First-principles data

crystal & symmetry & case & method & result \\
\hline
LaY5Al4 & P4/mmm & - & r²SCAN & electronic DOS in a window of about ±0.4 eV centered on the Fermi energy 0.640 states/eV per atom \\
AsP & P21/m & Ge substituting for As, 1 in 16 & HSE06+D3(BJ) & electronic DOS in a window of about ±0.4 eV centered on the Fermi energy 0.070 states/eV per atom \\
molybdenum digermanide & Pnma & - & DFT-LDA & electronic DOS in a window of about ±0.4 eV centered on the Fermi energy 0.164 states/eV per atom \\
AgSn4Sb5 & I4/mmm & Sn_Ag^{×} defect, 50-atom cell & r2SCAN-L & electronic DOS in a window of about ±0.4 eV centered on the Fermi energy 0.466 states/eV per atom \\
La2ZnO2 & I4/mmm & - & HSE12s & electronic DOS in a window of about ±0.4 eV centered on the Fermi energy 0.447 states/eV per atom \\
NbSi7C8 & P-4m2 & In_Si defect (site 3 of 3), 1 in 14 & N12 & electronic DOS in a window of about ±0.4 eV centered on the Fermi energy 0.196 states/eV per atom \\
HfNb2TiO8 & Imm2 & - & SCAN+rVV10 & electronic DOS in a window of about ±0.4 eV centered on the Fermi energy 0.563 states/eV per atom \\
Ta6NbN7 & Pm & Hf_Ta defect (site 2 of 3), 1 in 12 & HSE & electronic DOS in a window of about ±0.4 eV centered on the Fermi energy 0.192 states/eV per atom \\
HfTaFe4 & F-43m & Nb_Ta defect, 25% Nb & r2SCAN+rVV10 & electronic DOS in a window of about ±0.4 eV centered on the Fermi energy 0.722 states/eV per atom; spin polarization P close to the Fermi level 1.95 %; net μ_spin per cell 28.93 μB; highest spin magnetic moment among all atomic sites 2.352 μB \\
MgRuFeP2 & I-4m2 & - & OFR2 & electronic DOS in a window of about ±0.4 eV centered on the Fermi energy 0.530 states/eV per atom \\
FeNiZn2 & P4mm & Os substituting for Fe, 1 in 8 & r2SCAN+rVV10 & electronic DOS in a window of about ±0.4 eV centered on the Fermi energy 0.450 states/eV per atom; spin polarization P close to the Fermi level -21.41 %; net μ_spin per cell 23.66 μB; highest spin magnetic moment among all atomic sites 2.952 μB \\
Ti2InS & R3m & neutral In vacancy, 28-atom cell & TM & electronic DOS in a window of about ±0.4 eV centered on the Fermi energy 0.809 states/eV per atom \\
TiCo2Al2 & I4/mmm & H_i^{×} defect, 25-atom cell & LDA (VWN) & electronic DOS in a window of about ±0.4 eV centered on the Fermi energy 0.974 states/eV per atom; spin polarization P close to the Fermi level -32.53 %; highest spin magnetic moment among all atomic sites 1.302 μB \\
Mn3Fe6Pt2Pd & Pmm2 & Au_Pt defect (next to 6 Fe, 6 Mn, 1 Pd and 1 Pt), 1 in 4 & MGGAC & electronic DOS in a window of about ±0.4 eV centered on the Fermi energy 0.580 states/eV per atom; spin polarization P close to the Fermi level -51.32 %; net μ_spin per cell 60.78 μB; highest spin magnetic moment among all atomic sites 3.966 μB \\
La4Pd2Sn5 & C2/m & Ca_La defect (15-fold site), 1 in 12 & r²SCAN & electronic DOS in a window of about ±0.4 eV centered on the Fermi energy 0.476 states/eV per atom \\
ZrNb3C3 & R3m & Ti substituting for Zr, 1 in 4 & rMS-RPBEl & electronic DOS in a window of about ±0.4 eV centered on the Fermi energy 0.546 states/eV per atom \\